Computed values

rupture of the Si–O linkage of Si(OH)2F-OSi(OH)3 (a molecular model of SiO2) on attack by HF together with H3PO4 in water, associative reaction path, 1 M etchant as a preformed complex, 3 added explicit waters / B3LYP-D4/C-PCM (remark: this method missed its lab check) / ΔG(lower → upper point) at T = 25 °C using the barrier-determining pair from ωB97M-V: 35.2 kJ/mol
diamond cubic Si (space group Fd-3m), substitutional tantalum impurity (Ta_Si), spin state with total moment 0 μB for defect charge +1 and 1 μB for defect charge 0 / DD-r²SCAN (remark: one vibration describes it poorly; such values missed their lab check) / Huang–Rhys factor on the q = +1 potential energy surface, starting from the q = 0 structure: 6.8 / effective vibrational quantum ħΩ at charge +1 along the generalized coordinate Q between charge states +1 and 0: 12 meV / Huang–Rhys factor on the q = 0 potential energy surface, starting from the q = +1 structure: 46 / effective vibrational quantum ħΩ at charge 0 along the generalized coordinate Q between charge states +1 and 0: 12 meV / FWHM at 0 K of the luminescence from electron capture by a centre of charge +1: 0.03 eV
non-crystalline SiO2 with 4.1 surface OH groups per square nanometer, reaction O-H* + HfI4 → O-HfI3* + HI at a full inhibitor layer of butylphosphonic acid (bound by BuPO3H2 + OH* → PC4H10O3* + H2O; 3.4 per nm²), lateral cell area: 1.45 nm² / HSE06-D3(BJ)//r²SCAN+rVV10 (remark: not checked against measurements; one patch of a glass that a learned potential made; the separated products may be too high; the slab has a lower form) / reaction energy from the separated reactants to the separated products: 0.06 eV
C at the Σ5 (210)[001] symmetric tilt grain boundary in bcc Mo, one solute atom per 0.89 nm² / RPBE (remark: only its sign in r2SCAN was checked against measurements) / Rice-Wang change in cleavage work per impurity atom (negative when embrittling), impurity at its minimum-energy site on either cleaved surface: -0.18 eV
(001)-oriented rock-salt MgO/BeO superlattice, bilayer period of 3 + 1 cation planes, mechanically free, symmetry P21 / r²SCAN+rVV10 (remark: not checked against measurements; functionals give different space groups) / calculated band gap: 5.39 eV
N + O system (two neutral atoms in free space), lowest-energy electronic solution found, vs. two non-interacting atoms / scalar-relativistic ωB97M-V (remark: not checked against measurements) / interaction energy at a separation of 0.25 Å: 866.9 eV / interaction energy at a separation of 0.3 Å: 601.0 eV / interaction energy at a separation of 0.35 Å: 428.7 eV / interaction energy at a separation of 0.4 Å: 303.7 eV / interaction energy at a separation of 0.45 Å: 212.9 eV / interaction energy at a separation of 0.5 Å: 147.6 eV
4H-SiC, nitrogen–oxygen complex (N_C–O_C), 4H polytype, charge 0, spin 1/2, on the hexagonal site of C and the quasi-cubic site of C, about Cs symmetry, nucleus: C with 4 Si at 1.86 to 1.89 Å, 4.46 Å from the atom with the most spin, mean of 2 alike / HSE06 hybrid DFT (remark: this charge is never the stable one) / A_iso(¹³C): 15.6 MHz / ¹³C anisotropic hyperfine parameter b (A∥ = a + 2b): 0.71 MHz / spin density integrated over the atom's Voronoi cell: 0.009 electrons / local s-channel spin population (PAW-sphere projection): 0.002 electrons / atomic p spin population ρ_p (PAW sphere): 0.004 electrons
amorphous indium gallium zinc oxide with an atomic ratio of In:Ga:Zn = 10:1:1, Zn atom (bonded to 4 O; 3.91 Å from the defect) at an O vacancy (charge 0; the missing O was bonded to 3 In; nearest metals In at 1.5 Å, In at 1.9 Å, In at 2.6 Å, In at 3.0 Å and In at 3.5 Å) / r2SCAN meta-GGA (remark: not checked against measurements; a learned potential made the glass; with the core hole its sign may differ) / Zn 1s BE shift (initial state only) vs. mean Zn BE of the defect-free film: 0.29 eV / ΔE_B(Zn 1s, initial state) with respect to the same site in the defect-free cell: 0.07 eV